Calculated properties

In3GaAs2Bi2 (space group #160); DFT (PBE); ΔH_f -0.1 eV/atom
Mn3Fe3Ga2 (space group Amm2); SevenNet-0 (machine-learned potential); ΔH_f -0.1 eV/atom
Y2ZrO5 (space group #63); DFT (PBE); ΔH_f -3.6 eV/atom
Ge2Sb2Te5 (space group #2), P-1 atomic arrangement with 50% mixed pairs; DFT (PBEsol); ΔH_f -0.1 eV/atom; vs measured: Ge2Sb2Te5 (layered tetradymite-like, P-3m1): formation enthalpy -96.16 kJ/mol (298 K, silver-saturated, extrapolated from 455-505 K, EMF of galvanic cells)
ScNi6AsP3 (space group P-6m2); MACE-MPA-0 (machine-learned potential); ΔH_f -0.6 eV/atom
CdHg2Zn2S5 (space group #44); PET-MAD-S 1.6 (machine-learned potential); ΔH_f -0.7 eV/atom
RePC (space group #25); DFT (PBE); ΔH_f 0.7 eV/atom
cubic Mg3P2; RPBE (remark: doubtful: it includes the strain energy of another functional's geometry); ΔH_f -0.7 eV/atom; vs measured: formation enthalpy -464.6 kJ/mol (298 K, relative to white phosphorus)
Sn4S3SeTe4 (space group #156); rev-vdW-DF2; ΔH_f -0.2 eV/atom
Hf2ZrSe5Te (space group #8); optB88-vdW; ΔH_f -1.4 eV/atom
SiSn (space group #6); DFT (PBEsol); ΔH_f 0.2 eV/atom
ZrNbGe2 (space group #71); PW91 (remark: doubtful: it includes the strain energy of another functional's geometry); ΔH_f -0.4 eV/atom
SrLaFe4O7 (space group #5); PBE+U; ΔH_f -2.2 eV/atom
W3MoTe8 (space group #6); PBE+D3(BJ); ΔH_f -0.1 eV/atom
Hg2MgSTe2 (space group #44); SevenNet-0 (machine-learned potential); ΔH_f -0.5 eV/atom
Mo3Ag (space group #221); DFT (PBEsol); ΔH_f 0.4 eV/atom